First-principles data

At the r2SCANh+D4 level, ordered In0.8Al0.2P0.6As0.4 in Cm, No. 8 shows a calculated largest gap near EF of 1.371 eV and a calculated E_LUMO − E_HOMO of 1.371 eV.